Compound & System & Method & Remark & Result \\
\hline
glassy InGaZnO4 & In atom (bonded to 5 O at 2.02 to 2.29 Å), melt-quench model no. 2, without defects & r2SCAN meta-GGA & such values missed their lab check, which had only other elements; a learned potential made the glass & indium-115 quadrupolar coupling C_Q 175 MHz; quadrupolar asymmetry parameter η_Q 0.74 \\
a-In–Ga–Zn–O with cation ratio In:Ga:Zn = 4:2:3 & In atom (with a share of the trapped electrons; neighbours O at 2.16, 2.18, 2.25 and 2.38 Å; nearest metal Zn at 2.70 Å; 5.1 Å from the defect) at interstitial H (charge -1; as a hydroxyl; nearest metals In at 2.4 Å, In at 2.5 Å, Ga at 2.9 Å, Ga at 2.9 Å and In at 3.1 Å) & HSE06 on r2SCAN geometries & such values missed their lab check, which had only other elements; a learned potential made the glass; it may ionize in a larger cell; metals trap two of the electrons, and in HSE06 such forms are almost never as stable as charge +1; includes a lasting rearrangement of the glass & indium-115 quadrupolar coupling C_Q -216 MHz; quadrupolar asymmetry parameter η_Q 0.20 \\
amorphous In2O3 & In atom (bonded to 6 O at 2.12 to 2.40 Å), defect-free, quenched sample 1 & r2SCAN with semicore states & such values missed their lab check, which had only other elements; a learned potential made the glass & indium-115 quadrupolar coupling C_Q -185 MHz \\
a-In–Ga–Zn–O with cation ratio In:Ga:Zn = 2:1:1 & In atom (bonded to 5 O at 2.06 to 2.47 Å), melt-quench model no. 1, without defects & HSE06 on r2SCAN geometries & such values missed their lab check, which had only other elements; a learned potential made the glass & indium-115 quadrupolar coupling C_Q 298 MHz \\
a-In–Ga–Zn–O with cation ratio In:Ga:Zn = 4:1:1 & In atom (bonded to 5 O at 2.10 to 2.24 Å), melt-quench model no. 4, without defects & HSE06 on r2SCAN geometries & such values missed their lab check, which had only other elements; a learned potential made the glass & indium-115 quadrupolar coupling C_Q 259 MHz \\
amorphous In-Ga-Zn oxide (In:Ga:Zn = 10:1:1) & In atom (neighbours O at 2.10, 2.11, 2.11 and 2.22 Å; H at 1.97 Å; nearest metal In at 3.24 Å; 1.97 Å from the defect) at an O vacancy holding one H (charge -1; as H on metal; the missing O was bonded to 3 In; nearest metals In at 2.1 Å, In at 2.2 Å, In at 2.4 Å, Ga at 2.9 Å and In at 3.5 Å) & HSE06 on r2SCAN geometries & such values missed their lab check, which had only other elements; a learned potential made the glass; it may ionize in a larger cell; metals trap two of the electrons, and in HSE06 such forms are almost never as stable as charge +1; includes a lasting rearrangement of the glass; the sign means little, as η is near 1 & indium-115 quadrupolar coupling C_Q 267 MHz; quadrupolar asymmetry parameter η_Q 0.94 \\
a-In–Ga–Zn–O with cation ratio In:Ga:Zn = 5:1:3 & In atom (bonded to 6 O; 3.71 Å from the defect) at an O vacancy holding one H (charge +1; as H on metal; the missing O was bonded to 3 In and 1 Zn; nearest metals In at 2.0 Å, In at 2.2 Å, Zn at 2.2 Å, In at 2.7 Å and In at 3.5 Å) & r2SCAN meta-GGA & such values missed their lab check, which had only other elements; a learned potential made the glass & indium-115 quadrupolar coupling C_Q 150 MHz; quadrupolar asymmetry parameter η_Q 0.35 \\
amorphous In-Ga-Zn oxide (In:Ga:Zn = 3:1:1) & In atom (bonded to 5 O at 2.07 to 2.22 Å) (the higher in coupling of 2 such), defect-free, quenched sample 2 & LAK on r2SCAN geometries & such values missed their lab check, which had only other elements; a learned potential made the glass & indium-115 quadrupolar coupling C_Q 196 MHz \\
a-In–Ga–Zn–O with cation ratio In:Ga:Zn = 1:3:2 & In atom (bonded to 5 O and 1 H; to 5 O without the defect; 1.79 Å from the defect) at an O vacancy holding two H (charge 0; as two H on metals; the missing O was bonded to 2 In, 1 Ga and 1 Zn; nearest metals In at 1.6 Å, Ga at 1.8 Å, Zn at 2.7 Å, In at 3.3 Å and Ga at 3.8 Å) & LAK on r2SCAN geometries & such values missed their lab check, which had only other elements; a learned potential made the glass; the structure isn't a minimum in HSE06; includes a lasting rearrangement of the glass & indium-115 quadrupolar coupling C_Q 204 MHz \\
a-In–Ga–Zn–O with cation ratio In:Ga:Zn = 5:1:6 & In atom (bonded to 5 O at 2.10 to 2.25 Å), melt-quench model no. 2, without defects & r2SCAN meta-GGA & such values missed their lab check, which had only other elements; a learned potential made the glass; the sign means little, as η is near 1 & indium-115 quadrupolar coupling C_Q -217 MHz; quadrupolar asymmetry parameter η_Q 0.96 \\
a-In–Ga–Zn–O with cation ratio In:Ga:Zn = 3:1:2 & In atom (bonded to 6 O; 2.92 Å from the defect) at interstitial H (charge +1; as a hydroxyl; nearest metals In at 2.6 Å, In at 2.7 Å, In at 2.8 Å, Ga at 2.8 Å and In at 2.9 Å) & LAK on r2SCAN geometries & such values missed their lab check, which had only other elements; a learned potential made the glass & indium-115 quadrupolar coupling C_Q 231 MHz \\